First-principles data

ZrPd3Au2 [Cmmm] by DFT (r2SCAN) -> absorptive part of the interband relative permittivity at 0.5 eV 17, absorptive part of the interband relative permittivity at 0.75 eV 20, absorptive part of the interband relative permittivity at 1 eV 27, absorptive part of the interband relative permittivity at 1.25 eV 28, absorptive part of the interband relative permittivity at 1.5 eV 30, absorptive part of the interband relative permittivity at 2 eV 22
Cr3 Cu1 Ni12 [P4/mmm] by DFT (r2SCAN) -> DOS(EF) 1.01 per eV per atom